a Ga dangling bond (backed by three N) near the interface of SiO2 on the polar faces of GaN, 0.7 Å into the GaN from interface 1, the Ga face, (0001), of GaN against SiO2, total charge 0, reaction: Ga• + H2S → Ga-SH + H | r2SCAN (remark: one path at one site in one model; a route with other bond changes is lower; the released atom ends up bonded, not free; more than one step, with one saddle converged; not checked against measurements) | relative energy of the transition state (zero: separated neutral dangling bond and H2S gas molecule): 1.56 eV